{"formula": "Co3Cu (110)", "sg": "P4/mmm", "case": "8.7 Å film", "xc": "HSE06 hybrid DFT", "remark": "doubtful: the cells may be in different spin or electronic states, so their differences needn't come from the stated change", "work function [eV]": 4.06}
{"formula": "MgTiIrGa (110)", "sg": "F-43m", "case": "6.6 Å film", "xc": "r2SCAN meta-GGA", "mean distance to the nearest neighbour [Å]": 2.593, "distance between the film's outermost nuclei [Å]": 5.806, "shortest distance between two atoms [Å]": 2.544}
{"formula": "ordered W0.25Mo0.75S0.5Te1.5", "sg": "Imm2", "case": "W_i (q = 0), 24-atom cell, from the pure elements", "xc": "TM", "remark": "doubtful: it includes the strain energy of another functional's geometry", "defect formation energy [eV]": 3.98}
{"formula": "Ti3Ni", "sg": "Imm2", "xc": "DFT (PBEsol)", "density of states within about 0.4 eV of the Fermi level [states/eV per atom]": 1.183}
{"formula": "SrPd2In", "sg": "P63/mmc", "case": "v_Sr (q = 0), 32-atom cell", "xc": "DFT (PBEsol)", "density of states within about 0.4 eV of the Fermi level [states/eV per atom]": 0.438}
{"formula": "Sc6In2O", "sg": "Fm-3m", "case": "v_Sc (q = 0), 36-atom cell, from the pure elements", "xc": "SevenNet-l3i5 (machine-learned potential)", "defect formation energy [eV]": 1.20}
{"formula": "W2CoPt (100)", "sg": "I4/mmm", "case": "9.4 Å film", "xc": "EV93", "work function [eV]": 3.96}
{"formula": "D022 vanadium trialuminide", "sg": "I4/mmm", "case": "Zr_Al (site 1 of 2), 1 in 27", "xc": "r2SCAN meta-GGA", "lattice constant a [Å]": 3.782, "lattice constant c [Å]": 8.237, "mean distance from the doped site to its 12 nearest neighbours [Å]": 2.812, "change in volume per atom [%]": 1.973}
{"formula": "LuCl2Br", "sg": "C2/m", "xc": "rev-vdW-DF2", "shear modulus (Hill average) [GPa]": 7.29, "Young's modulus (Hill average) [GPa]": 18.75, "highest zone-centre vibration of the computed cell [cm⁻¹]": 256.6, "Poisson's ratio (Hill average)": 0.286}
{"formula": "Ag4Au4Al", "sg": "Cm", "xc": "PET-OMat-S (machine-learned potential)", "energy of formation [eV per atom]": -0.13}
{"formula": "AgCu2PS4", "sg": "Pmn21", "case": "Pb_Ag, 1 in 4", "xc": "r2SCAN meta-GGA", "substitution energy [eV]": 1.10}
{"formula": "2H-WS2", "sg": "P63/mmc", "case": "Al substituting for W, 12.5% Al", "xc": "r²SCAN+D3(BJ)", "lattice constant a [Å]": 3.201, "lattice constant c [Å]": 12.26, "mean distance from the doped site to its 6 nearest neighbours [Å]": 2.395, "change in volume per atom [%]": 0.916}
{"formula": "Y2Pt3AlSi4", "sg": "P-4m2", "case": "Lu substituting for Y, 1 in 8", "xc": "HSE06 hybrid DFT", "density of states within about 0.4 eV of the Fermi level [states/eV per atom]": 0.218}
{"formula": "fluorite-type PtSn2", "case": "Cr_Pt, 1 in 8", "xc": "DFT (PBEsol)", "substitution energy [eV]": 2.02}
{"formula": "Ca2YAu3", "sg": "Cmmm", "xc": "DFT (PBEsol)", "elastic Debye temperature [K]": 202.0}
{"formula": "Cs2K2HgSb2", "sg": "R-3m", "xc": "r2SCAN meta-GGA", "energy of formation [eV per atom]": -0.58}
{"formula": "modified-fluorite ruthenium dioxide", "xc": "rev-vdW-DF2", "density of states within about 0.4 eV of the Fermi level [states/eV per atom]": 0.570}
{"formula": "Sr3Pd7Si2", "sg": "C2/m", "case": "Bi_Si, 1 in 6", "xc": "r2SCAN meta-GGA", "substitution energy [eV]": 2.01}
{"formula": "RbTlC2O6", "sg": "R-3", "case": "v_C (q = 0), 30-atom cell, from the pure elements", "xc": "HSE06 hybrid DFT", "defect formation energy [eV]": 6.31}
{"formula": "CsIBrF", "sg": "I4/mmm", "xc": "DFT (PBEsol)", "energy of formation [eV per atom]": -1.51}
{"formula": "TaNb3As2P2", "sg": "C2", "case": "Pb substituting for As (site 2 of 2), 1 in 8", "xc": "r2SCAN meta-GGA", "substitution energy [eV]": 3.55}
{"formula": "titanium trichloride", "sg": "C2/c", "case": "v_Cl (q = 0) (site 3 of 3), 32-atom cell, Ti-rich", "xc": "rMS-RPBEl", "remark": "doubtful: it includes the strain energy of another functional's geometry", "defect formation energy [eV]": 0.36}
{"formula": "MgSn3O4", "case": "v_Mg (q = 0) in a sheet, 32-atom cell", "xc": "HISS", "calculated gap between filled and empty levels [eV]": 1.777, "net spin moment of the cell [μB]": 2, "largest spin moment on one atom [μB]": 0.126}
{"formula": "Fe6CoGe", "sg": "P4/mmm", "case": "neutral Fe vacancy (site 1 of 3), 32-atom cell", "xc": "PBEsol+DMFT", "largest lasting moment of a d shell in the paramagnet [μB]": 2.184, "largest instantaneous moment of a d shell [μB]": 2.511}
{"formula": "SrAg2Bi2 (100)", "sg": "P4/nmm", "case": "9.5 Å film", "xc": "HSE06 hybrid DFT", "work function [eV]": 3.92}
{"formula": "Ca3PClI2", "sg": "P4/mmm", "xc": "DFT (PBEsol)", "elastic constant C33 [GPa]": 81.36, "elastic constant C44 [GPa]": 14.68, "highest zone-centre vibration of the computed cell [cm⁻¹]": 244.6, "Poisson's ratio (Hill average)": 0.242, "longitudinal speed of sound in a polycrystal [km/s]": 4.420, "transverse speed of sound in a polycrystal [km/s]": 2.580}
{"formula": "CaOBr", "sg": "C2/m", "xc": "HSE06+D3", "calculated band gap [eV]": 4.84}
{"formula": "TaNi6In", "sg": "P4/mmm", "case": "Ag_Ni (next to 2 In, 8 Ni and 2 Ta), 1 in 24", "xc": "DFT (PBEsol)", "substitution energy [eV]": 1.25}
{"formula": "V2WMo2", "sg": "R-3m", "xc": "HSE06 hybrid DFT", "calculated band gap [eV]": 0.00}
{"formula": "CaPt3PdB", "sg": "P6/mmm", "xc": "PET-OMat-S (machine-learned potential)", "bulk modulus [GPa]": 149}
{"formula": "epsilon-indium monoselenide", "sg": "P-6m2", "case": "two-dimensional (2D) nanosheet, 3 layers", "xc": "optB88-vdW", "ionization potential [eV]": 5.74}
{"formula": "TaIr (110)", "sg": "I41/amd", "case": "9.6 Å film", "xc": "r2SCAN meta-GGA", "mean distance to the nearest neighbour [Å]": 2.624, "distance between the film's outermost nuclei [Å]": 7.936, "shortest distance between two atoms [Å]": 2.525}